Calculated properties

Formula & Space group & Method & Elastic tensor component C$_{13}$ [GPa] & Elastic tensor component C$_{33}$ [GPa] & Elastic tensor component C$_{44}$ [GPa] & Poisson's ratio from the Hill-averaged bulk and shear moduli & Speed of sound (longitudinal, polycrystalline) [km s⁻¹] & Aggregate shear-wave velocity V$_{S}$ [km s⁻¹] \\
\hline
LiLaTe$_{2}$ (lithium lanthanum telluride) & R$\bar{3}$m, rhombohedral & PBEsol & 21.87 & 47.04 & 14.96 & 0.284 & 3.183 & 1.750 \\